First-principles data

When the second transition state in the aqueous cleavage of the Si-O bond of Si(OH)F2-OSiH3 (a cluster model of SiO2) by OH⁻ (4 further explicit waters, etchant at 1 mol/L, associative path; at this point: 2 H transfers) is calculated with ωB97M-V/SMD//B3LYP-D4, the Wiberg bond index of the Si–O bond to the leaving group is 0.67, the IAO-derived charge of the silicon center is 1.96 e and the leaving O atom charge (IAO) is -1.03 e. We ran r2SCAN on HSE06 geometries on a sulfur–magnesium defect pair (S_O–Mg_Hf) in m-HfO2 (charge -1, spin 1/2, on the O site with 3 Hf at a mean 2.08 Å, about C1 symmetry, nucleus: Hf with 6 O at 2.09 to 2.22 Å and 1 S at 2.47 Å, 2.47 Å from the atom with the most spin) (remark: this charge is never the stable one) and found that its ∫(ρ↑ − ρ↓) dV over the atom's Voronoi cell is -0.001 electrons. When a copper–hafnium defect pair (Cu_i–Hf_Si) in α-quartz SiO2 (space group P3_221, No. 154) (charge +1, atom: O with 1 Si at 1.63 Å, 1 Hf at 1.97 Å and 1 Cu at 2.05 Å, 2.0 Å from the defect) is calculated with PBEsol ΔSCF on r2SCAN geometries (remark: such values missed their lab check), the change in oxygen 1s binding energy from its perfect-crystal value is 0.68 eV. When Ar at the Σ3 symmetric tilt boundary with (111) boundary plane and [1-10] tilt axis in fcc Cu (0.66 nm² per solute atom) is calculated with r²SCAN (remark: not checked against measurements), the solute energy at the most stable free-surface site on either side of the fracture, relative to substitutional solution in bulk Cu (negative = segregates) is -6.03 eV. We ran RPBE//rev-vdW-DF2 on H2_ad → 2 H_ad on Mo(321) with a preadsorbed O layer of 10.8 atoms nm⁻² (1.11 nm² surface supercell) (remark: the clean surface's value is doubtful) and found that its TS energy shift, covered minus clean surface, gas-referenced is 0.31 eV. When cleavage of Si2H6* into SiH3SiH2* + H* on a TaSi2(10-12) slab terminated by Si and pre-covered by 7.9 CH3 per nm² (1.53 nm² surface supercell) is calculated with r2SCAN+rVV10//rev-vdW-DF2 (remark: the same calculation in rev-vdW-DF2 missed its lab check on clean surfaces' barriers; the layer has a lower arrangement that the search missed; the layer rearranges into a higher form than its reference, and a lower one may exist; the barrier may be too low, as DFT didn't follow the whole path; any barrier to entering the layer is left out), the ETS relative to the gas-phase reactant is -0.18 eV. When a Zn atom (with a share of the trapped electrons; neighbours O at 1.93 and 1.97 Å; nearest metal Zn at 2.47 Å; 1.83 Å from the defect) at an O vacancy (charge 0; the missing O was bonded to 5 Zn; nearest metals Zn at 1.7 Å, Zn at 1.8 Å, Zn at 2.0 Å, Zn at 2.1 Å and Zn at 2.5 Å) in amorphous In-Zn-O with In:Zn = 1:2 is calculated with HSE06 on r2SCAN geometries (remark: such values missed their lab check; a learned potential made the glass; it may ionize in a larger cell), the ⁶⁷Zn NMR quadrupolar coupling parameter C_Q is 42.5 MHz and the EFG asymmetry parameter η is 0.54. We ran r2SCAN on HSE06 geometries on an oxygen–boron defect pair (O_N–B_Si) in sinoite (Si2N2O) (charge -1, spin 1/2, about C1 symmetry, nucleus: O with 2 Si at 1.60 to 1.64 Å, 2.92 Å from the atom with the most spin) (remark: this charge is never the stable one) and found that its ¹⁷O CQ is -4.89 MHz and its ∫(ρ↑ − ρ↓) dV over the atom's Voronoi cell is 0.074 electrons. When Pd migration by the vacancy mechanism in θ-TaN (space group P-6m2) (path: the lowest for long-range travel within one plane, on Ta's site, paired with a vacancy of Ta) is calculated with RPBE (remark: a rival form or path lies close; not checked against measurements), the minimum eigenvalue of ΔPij = Pij(saddle) − ⟨Pij(ground state)⟩, averaged over orientations, P being the elastic dipole tensor (positive for expansion) is 2.5 eV, the middle principal value of the elastic dipole difference between the transition state and the orientational average of the ground state, positive for expansion is 3.2 eV and the largest principal value of the saddle-point elastic dipole tensor relative to the orientationally averaged ground-state dipole tensor (positive for lattice expansion) is 13.9 eV. When a zirconium–magnesium defect pair (Zr_Sc–Mg_Sc) in cubic Sc2O3 (most stable geometry for each charge state) is calculated with r²SCAN (remark: the pair may not be bound; one charge would lose its carrier to a band; not checked against measurements), the E(−2/0) - E_VBM is 4.58 eV, the pressure coefficient of ε(0/-2) − EV is 17 meV/GPa and the rate of change with pressure of EC − ET for the (0/-2) level is -8 meV/GPa. When a wurtzite Al0.67Sc0.33N(0001) capacitor with short-circuited Pt(111) electrodes (8 cation planes, ordered alloy, rarer cation in zigzag chains, fcc Pt strained to fit, abrupt single-domain slab, top electrode terminated by an Nb plane in place of its first Pt plane, P pointing toward the top interface) is calculated with RPBE on r2SCAN+rVV10 geometries (remark: the same calculation in HSE06 missed its lab check; an electrode reconstructed), the n-type Schottky barrier with polarisation pointing away from the interface is 1.63 eV, the Schottky barrier for electrons ΦBn (P toward the contact) is 1.50 eV, the hole barrier Φh at the interface with negative bound polarization charge is 1.29 eV and the hole SBH at the interface on the head side of the polarization vector is 1.42 eV. When an ordered monolayer of the phosphonic acid C18H39O3P (R-PO(OH)2 → RPO3* + H2, R = octadecyl) on pristine Ta(110) (Γ = 3.72 molecules nm⁻², 2/cell) is calculated with rev-vdW-DF2 (remark: this kind of calculation missed its lab check), the monolayer thickness (top atom of the uncoated surface to top atom of the molecules, excluding H) is 18.0 Å.